First-principles data

[r2SCAN] monoclinic HfO₂ (P2₁/c), Au interstitial defect (Auᵢ), total spin moment of 0 μB in the +1 charge state and 1 μB in the 0 charge state (remark: one charge is never the lowest (negative U)): mass-weighted structural difference ΔQ = (Σ m_i ΔR_i²)^½ between charge states +1 and 0 = 2.88 amu^½ Å, maximum ionic displacement between the +1 and 0 charge states = 0.22 angstrom